At the PET-OMAD-S (machine-learned potential) level, ZnSnNAs (space group R3m, #160) (remark: without LO-TO splitting) shows a highest phonon wavenumber at q = 0 (without LO–TO splitting) of 450 cm-1. According to PET-MAD-S 1.6 (machine-learned potential), ZrSi5N8 (space group Pm, #6) (remark: without LO-TO splitting) has a highest phonon wavenumber at q = 0 (without LO–TO splitting) of 1132 cm-1.